[HSE] w-AlN, (Hf_Al + Li_Al) complex, charge +1, spin 1, about Cs symmetry, nucleus: N with 2 Al at 1.85 Å, 1 Li at 1.98 Å and 1 Hf at 1.99 Å, 3.22 Å from the atom with the most spin: ¹⁴N A-tensor eigenvalue of smallest magnitude = 1.37 MHz, ¹⁴N HFC principal value A_ii (second largest in magnitude) = 2.19 MHz, largest-magnitude principal value of the ¹⁴N hyperfine tensor = 5.59 MHz, core-polarization contribution to the ¹⁴N isotropic hyperfine coupling constant = -1.55 MHz